First-principles data

| Compound | Case | Method | Remark | Mean ICOHP in the starting surface of the oxygen–tin back bonds that remain intact, surface O subsequently bonded to 1 added H [eV] | Average O-Sn back-bond ICOHP after surface modification (unbroken bonds, surface O with 1 added H) [eV] |
|---|---|---|---|---|---|
| clean rutile SnO₂(110) surface with 6.2 H nm⁻² adsorbed | in-plane supercell area: 1.29 nm2 | r2SCAN+rVV10 | a rebuilt layer, which a real surface needn't reach; electrons probably enter the slab's conduction band, so it's sensitive to the cell and method; from a provisional projection; sensitive to the slab's thickness | -5.21 | -3.81 |